Computed values

monoclinic (P21/c) HfO2 with Al on 12.5% of the cation sites and compensating vacancies on 3.12% of the O sites, clamped to the polar phase's (001) plane at +2% biaxial strain, in its own lowest orientation, one quasi-random Hf28Al4O62 cell; r2SCAN+rVV10; mean bond length of hafnium atoms: 2.114 angstrom
180° domain wall on (010) in polar orthorhombic (Pca21) HfO2, tetragonal distortion pattern preserved, polar layers offset by half a unit cell, strain perpendicular to the polar axis of +1.5% along a and 0% along b; r2SCAN+rVV10; average hafnium bond length within a domain: 2.151 angstrom; lav(Hf), domain wall: 2.189 angstrom; avg. Hf bond length, DW migration TS: 2.134 angstrom
tetragonal (P42/nmc) Hf0.5Zr0.5O2 with Ti on 12.5% of the cation sites, clamped to the polar phase's (111) plane at 0% biaxial strain, in its own lowest orientation, one quasi-random Hf14Zr14Ti4O64 cell; r2SCAN+rVV10 (remark: the tetragonal cell is distorted, and is tetragonal only on average); mean bond length of hafnium atoms: 2.114 angstrom